Calculations on the 155Gd Mössbauer effect in RbGdF₄ (space group P4/mmm) with r²SCAN yield an isomer shift δ at the Gd site referred to a source embedded in SmPd₃ of 0.63 mm/s, an electric quadrupole interaction parameter eQV_zz for gadolinium of 3.26 mm/s, a Vzz(Gd) of 7.40 ×10²¹ V/m² and a Gd quadrupolar asymmetry parameter ηQ of 0.00.
Calculations on the 155Gd Mössbauer effect in GdGaF₆ (space group R3̄) with r²SCAN yield an isomer shift δ at the Gd site referred to a source embedded in SmPd₃ of 0.60 mm/s, an electric quadrupole interaction parameter eQV_zz for gadolinium of -0.82 mm/s, a Vzz(Gd) of -1.87 ×10²¹ V/m² and a Gd quadrupolar asymmetry parameter ηQ of 0.00.